interstitial hydrogen in amorphous tin zinc oxide (Sn:Zn = 1:1) (155-atom sample no. 5, Fermi level at the conduction band minimum, against ½H2) was studied in HISS (remark: a learned potential made the glass; not checked against measurements), where its min. E_f over sites (charge state +1) equals -0.82 eV and its lowest formation energy over sites at charge -1, considering only hydride configurations at -1 equals 0.48 eV.
Within HSE06 (relaxed in HSE06), interstitial H in amorphous In-Si oxide (In:Si = 5:1) (155-atom sample no. 6, Fermi level at the conduction band minimum, against ½H2) (remark: a learned potential made the glass; not checked against measurements) is found to have a min. E_f over sites (charge state +1) of -1.53 eV and a lowest formation energy over sites at charge -1, considering only hydride configurations at -1 of 0.65 eV.
interstitial H in amorphous In2O3 (in cells of 150 atoms) (mean over samples, Fermi level at the conduction band minimum, against ½H2) was studied in DFT-r2SCAN (remark: a learned potential made the glass; not checked against measurements), where its min. E_f over sites (charge state +1) equals -1.79 eV and its lowest formation energy over sites at charge -1, considering only hydride configurations at -1 equals 1.42 eV.
Within HSE06 (relaxed in HSE06), interstitial hydrogen in amorphous tin zinc oxide (Sn:Zn = 1:2) (mean over samples, Fermi level at the conduction band minimum, against ½H2) (remark: a learned potential made the glass; not checked against measurements) is found to have a min. E_f over sites (charge state +1) of -1.05 eV and a lowest formation energy over sites at charge -1, considering only hydride configurations at -1 of 0.44 eV.
a-In-Sn-Zn-O (In:Sn:Zn = 3:1:2) containing an H_i defect (145-atom sample no. 3, Fermi level at the conduction band minimum, against ½H2) was studied in HSE06 (relaxed in HSE06) (remark: a learned potential made the glass; not checked against measurements), where its min. E_f over sites (charge state +1) equals -1.29 eV, its lowest formation energy over sites at charge -1, considering only hydride configurations at -1 equals 1.16 eV and its defect formation energy at the lowest-energy site (q = -1, OH beside two trapped electrons) equals 0.16 eV.
Within HSE06 (relaxed in HSE06), hydrogen interstitial in a-Ga2O3 (180-atom sample no. 8, Fermi level at the conduction band minimum, against ½H2) (remark: a learned potential made the glass; not checked against measurements) is found to have a defect formation energy at the lowest-energy site (q = -1, OH beside two trapped electrons) of 0.27 eV.
interstitial H in amorphous In-Ge oxide (In:Ge = 5:1) (155-atom sample no. 5, Fermi level at the conduction band minimum, against ½H2) was studied in DFT-r2SCAN (remark: a learned potential made the glass; not checked against measurements; the trap may ionise in a larger cell; includes a lasting rearrangement of the glass), where its defect formation energy at the lowest-energy site (q = -1, OH beside two trapped electrons) equals 0.09 eV.
interstitial hydrogen in amorphous indium tungsten oxide (In:W = 5:1) (165-atom sample no. 5, Fermi level at the conduction band minimum, against ½H2) was studied in HSE06 (relaxed in HSE06) (remark: a learned potential made the glass; not checked against measurements), where its min. E_f over sites (charge state +1) equals -0.70 eV, its lowest formation energy over sites at charge -1, considering only hydride configurations at -1 equals 0.38 eV and its defect formation energy at the lowest-energy site (q = -1, OH beside two trapped electrons) equals -0.28 eV.